According to r2SCAN, CaMn2N2 (P-3m1) has a ρ of 4.68 g/cm^3 and a cohesive energy of 4.36 eV per atom. At the r2SCAN level, In₂IrLi (Fm3̄m, no. 225) shows a ρ of 10.47 g/cm^3, a ΔE vs. competing phases of -19 meV/atom and a density of states at the Fermi energy of 0.35 per eV per atom. According to r2SCAN+D4, ZnBiAsBr₂ (Pm, no. 6) has a ρ of 5.29 g/cm^3 and a ΔE vs. competing phases of 68 meV/atom. At the r2SCAN level, HfFr₂Cl₆ (Fm3̄m, no. 225) shows a ρ of 4.60 g/cm^3 and a ΔE vs. competing phases of -68 meV/atom. At the r2SCAN+D4 level, α-iodic acid (HIO₃) shows a ρ of 4.55 g/cm^3 and a ΔE vs. competing phases of 3 meV/atom. When it is measured, the density is 4.63 g/cm³ (single crystal, 293 K, ultrasonic velocity). At the BEEF-vdW level, SrCa2C3S (P21) shows a ρ of 3.00 g/cm^3. At the r2SCAN level, Ti3Fe3CoAl (Pmm2) shows a ρ of 6.66 g/cm^3, a ΔE vs. competing phases of 33 meV/atom, a cohesive energy of 4.87 eV per atom and a density of states at the Fermi energy of 0.15 per eV per atom. At the r2SCAN+rVV10 level, Tl₂I₃Br (C2/m, no. 12) shows a ρ of 6.46 g/cm^3, a ΔE vs. competing phases of 38 meV/atom and a cohesive energy of 2.29 eV per atom. At the r2SCAN level, GaSi₂P (R3m, no. 160) shows a ρ of 3.22 g/cm^3, a ΔE vs. competing phases of 28 meV/atom and a cohesive energy of 4.12 eV per atom. At the r2SCAN level, BiLi₂Sb (Fm3̄m, no. 225) shows a ρ of 6.43 g/cm^3, a ΔE vs. competing phases of 125 meV/atom, a cohesive energy of 2.37 eV per atom and a density of states at the Fermi energy of 0.32 per eV per atom. At the r2SCAN+D4 level, 1T-platinum disulfide shows a ρ of 7.58 g/cm^3 and a ΔE vs. competing phases of -87 meV/atom. Experiment gives it a density of 7.66 g/cm³ (hexagonal, powder). According to r2SCAN+rVV10, ZnSnS3 (R3m) has a ρ of 4.32 g/cm^3, a ΔE vs. competing phases of 102 meV/atom and a cohesive energy of 3.48 eV per atom.